Calculated properties

With r²SCAN+rVV10, we obtain for a Si atom (bonded to N and 3 C) of intact adsorbed SiMe3(NMe2) on non-crystalline Ta₂O₅ carrying 4.7 OH per nm² of surface (at a coverage of 0.79/nm²) (remark: one small patch, and a learned potential made the glass; the surface is metastable, as it has a lower form; at best metastable, as a reacted form is lower) a bond length Si-N of 1.81 Å, a shortest bond length Si-C of 1.86 Å, a longest bond length Si-C of 1.88 Å and a height above the adsorbate-free surface's top heavy atom of -0.4 Å.